ordered Cs₀.₅Rb₁.₅Se [P-4m2]
functional: hybrid DFT (HSE06)
computed energy gap: 2.56 eV

RhCu₂ [I4/mmm]
functional: PET-OMat-S (machine-learned potential)
atomic volume: 12.7 A^3/atom

Cd₃PFI₂ [Pm]
functional: hybrid DFT (HSE06)
lowest zone-centre optic mode frequency (negative when imaginary): -26.97 1/cm

Pb₄SnSTe₄ [R3m]
functional: DFT-PBEsol
ΔEf: -0.38 eV/atom

Ga₄CO₄ [I-4]
functional: DFT-PBEsol
static k value: 8.3

ordered Cs₀.₅Rb₀.₅NaZr₀.₅Ti₀.₅O₃ [Amm2]
functional: DFT (r2SCAN)
atomic volume: 16.3 A^3/atom

CoPtF₆ [R-3], +1.6% biaxial strain parallel to (10-10)
functional: revM11
magnetic moment per atom: 0.38 μ_B/atom

tetragonal SrMoO₄
functional: r2SCAN+D3(BJ)-ATM
lowest zone-centre optic mode frequency (negative when imaginary): 96.36 1/cm
mean clamped-ion dielectric constant: 3.483
direction-averaged n(0): 1.866
linear birefringence (e-ray index minus o-ray index): 0.003
experiment: refractive index 1.91 (at 589 nm)

BaSrZnB₂O₆ [Cm]
functional: DFT (r2SCAN)
mh* (harmonic average over directions): 1.277 m0

ThSi2-type YSi₂, under uniaxial strain of +1.5% in the [100] direction
functional: DFT (r2SCAN)
remark: without LO-TO splitting
highest optical phonon frequency at Γ: 425 1/cm

In₃Al₄P₄As₃ [R3m], P = 1 GPa
functional: hybrid DFT (HSE06)
computed energy gap: 1.51 eV

Fe₇Al₂ [P-3m1]
functional: DFT (r2SCAN)
magnetic moment per atom: 1.91 μ_B/atom

Hg4Se3Te [Amm2]
functional: hybrid DFT (HSE06)
atomic volume: 30.9 A^3/atom

V₂Ni₃ [I4/mmm]
functional: BEEF-vdW
ΔEf: -0.15 eV/atom

ordered In₀.₈Ga₀.₂As₀.₂Sb₀.₈ [R3m]
functional: DFT-PBEsol
K0: 46 GPa

BaPtZn [P-6m2]
functional: DFT-PBEsol
lowest zone-centre optic mode frequency (negative when imaginary): 70.27 1/cm
phonon resistivity ρph perpendicular to c at room temperature: 15.91 micro-ohm cm
phonon-limited electrical resistivity ρc at room temperature: 32.14 micro-ohm cm
λe-ph: 0.231
electron mean free path at room temperature: 13.26 nm

CaTl₂I₄ [C2/m], under uniaxial strain of -1.2% in the [010] direction
functional: DFT-PBEsol
remark: doubtful
length of lattice vector a: 15.02 Å
lattice parameter c: 9.399 Å

ordered YClI₁.₅Br₀.₅ [P1]
functional: DFT (LDA)
lowest zone-centre optic mode frequency (negative when imaginary): 36.97 1/cm

Si₃Ge₂Sn [Imm2]
functional: revTPSS
computed Eg (direct): 0.277 eV

ZrPtS₃Te [P3m1], -1% biaxial strain parallel to (0001)
functional: r2SCAN+D3(BJ)
strain energy per atom: 2.353 meV per atom
avg. in-plane stress (+ = tension): -1.644 GPa

Zr₅Al [Cmmm]
functional: DFT (r2SCAN)
remark: without LO-TO splitting
highest optical phonon frequency at Γ: 249 1/cm

ordered Mg₀.₄Cd₀.₆Se [I-4m2]
functional: DFT (LDA)
computed Eg (direct): 1.140 eV

MgBePb₂P₂As₂ [P1]
functional: hybrid DFT (HSE06)
computed energy gap: 0.62 eV

HfNb₅ [Cmmm], P = 7.5 GPa
functional: BEEF-vdW
atomic volume: 18.0 A^3/atom